DFT results

With WC, we obtain for NaLiSc2S4 (P3m1) (-4.5% biaxial strain in the (0001) plane) a calculated band gap of 0.96 eV.

Calculations on Be$_{2}$Cd$_{3}$Se$_{5}$ (Imm2) with DFT (LDA) yield a calculated band gap of 0.93 eV.

With PBEsol+DMFT, we obtain for ZnPt$_{4}$Fe (P4/mmm) ((001) biaxial strain, ε = -3%) a calculated band gap of 0.00 eV.

Calculations on LuScH2Br4 (No. 189) with DD-r2SCANH yield a calculated band gap of 4.67 eV.

With DFT-r2SCAN, we obtain for ditantalum nitride (Ta$_{2}$N) (P$\bar{3}$1m) (+2.4% axial strain along [1$\bar{1}$00] at fixed cross-section) a calculated band gap of 0.00 eV. In the lab, unstrained Ta2N (hexagonal, P63/mmc) shows a band gap of 0 eV (metallic, no gap).

With DFT-r2SCAN, we obtain for GaB$_{5}$P$_{6}$ (P3m1) ((10$\bar{1}$0) biaxial strain, ε = -1.5%) a calculated band gap of 0.00 eV.

With PBEsol+DMFT, we obtain for Nb$_{2}$LiNaS$_{4}$ (P$\bar{3}$m1) a calculated band gap of 0.81 eV.

Calculations on Mn$_{2}$LuSi$_{2}$ (I4/mmm) with SCAN+rVV10 yield a calculated band gap of 0.00 eV.

Calculations on SnPb$_{5}$S$_{5}$Se (Pm) (+2% axial strain along [100] at fixed cross-section) with mBJ yield a calculated band gap of 1.10 eV.

With SCAN+rVV10, we obtain for Be$_{2}$Si$_{2}$P$_{3}$Sb (C2) (fixed Be$_{2}$Si$_{2}$P$_{3}$As cell) a calculated band gap of 0.76 eV.

Calculations on Mo$_{2}$Na$_{8}$N$_{4}$SO$_{3}$ (P1) with DFT-PBEsol yield a calculated band gap of 2.21 eV.

With DFT (LDA), we obtain for Mo2TaVSe8 (Pmm2) a calculated band gap of 0.00 eV.